Calculated properties

formula	space group	case	theory	remark	result
Ba$_{2}$MgAg$_{2}$	P4/mbm	$\mathrm{Ca_{Mg}}$, on 1 of 6 sublattice sites	DFT-LDA	-	density of states within about 0.4 eV of the Fermi energy 0.673 states/eV per atom
Zn3Ta2O8	C2/c	K substituting for Ta, 1 in 4	GGA-PBEsol	doubtful	total spin magnetic moment of the cell 4 μ_B; maximum site-projected spin moment 0.998 μ_B
HfTi$_{4}$MoSi$_{4}$	P4/m	-	r²SCAN	-	crystallographic density D$_{x}$ 6.253 g cm⁻³; average distance from each atom to its closest neighbor 2.507 Å; cell length a 6.705 Å; cell parameter along the c axis 3.416 Å; mean interatomic distance between hafnium and its 4 nearest neighbouring atoms 2.666 Å; mean interatomic distance between titanium and its 4 nearest neighbouring atoms 2.587 Å
Ca$_{3}$Zr$_{3}$Te$_{3}$S$_{2}$O$_{16}$	P1	short dopant–dopant distance	rev-vdW-DF2	doubtful: it includes the strain energy of another functional's geometry	pair association energy (negative favors association) 0.199 eV
Rb$_{2}$WClI$_{3}$Br$_{2}$	Cm	-	r²SCAN	-	density of states within about 0.4 eV of the Fermi energy 0.806 states/eV per atom
triiron aluminide	P4/mmm	$\mathrm{Mo_{Fe}}$ (next to 4 Al and 10 Fe), on 1 of 24 sublattice sites	optB88-vdW	-	density of states within about 0.4 eV of the Fermi energy 1.106 states/eV per atom; spin polarization near E$_{F}$ 10.76 %; total spin magnetic moment of the cell 30.15 μ_B; maximum site-projected spin moment 2.082 μ_B
Sn4Ge4TeSSe6	Pm	-	WC	doubtful: the gap is so narrow that the bands may be inverted	hole conductivity effective mass (directional harmonic mean) 0.174 m₀
Mg3HgO2S2	C2	-	MACE-MPA-0+D3(BJ) (machine-learned potential)	-	transverse wave speed c$_{T}$ in a polycrystalline solid 2.253 km s⁻¹; Θ$_{D}$ (elastic) 290.9 K
SnAl$_{4}$O$_{7}$	Pmn2$_{1}$	$\mathrm{Bi_{Sn}}$, on 1 of 4 sublattice sites	SOGGA	-	calculated widest DOS gap near the Fermi level E$_{F}$ 2.129 eV; calculated energy separation between the highest filled and lowest empty states 0.283 eV
MgZn$_{3}$S$_{2}$Se$_{2}$	P3m1	neutral $\mathrm{Zn_{i}}$, relative to the pure elements, supercell of 64 atoms	GGA-PBEsol	-	defect formation enthalpy ΔH$_{f}$ 2.47 eV
Co$_{3}$PtAl$_{4}$	R3	-	HSE	doubtful	formation energy referenced to the P213 phases of PtAl and CoAl -161.2 meV/atom
RuRhZnSn	F$\bar{4}$3m	$\mathrm{Ag_{Zn}}$, on 1 of 8 sublattice sites	HISS	-	density of states within about 0.4 eV of the Fermi energy 0.238 states/eV per atom
Hf2O	Pnnm	Se substituting for O, 1 in 8	r2SCAN+D3(BJ)	-	density of states within about 0.4 eV of the Fermi energy 0.322 states/eV per atom
La$_{2}$Ir$_{4}$CuSi$_{3}$	P$\bar{4}$m2	neutral $\mathrm{V_{Si}}$ (5-fold site), calculated in a cell of 30 atoms	HSE	-	density of states within about 0.4 eV of the Fermi energy 0.352 states/eV per atom
PdAuSnSb(11$\bar{2}$0) slab	P3m1	film 4.2 angstroms in thickness	r²SCAN	-	average distance from each atom to its closest neighbor 2.651 Å; film thickness (nucleus to nucleus) 2.825 Å; shortest interatomic distance 2.620 Å
NbSn	Cmcm	(001) surface, 11.1 Å film	PET-OMat-S (machine-learned potential)	-	γ$_{surf}$ 1.71 J m-2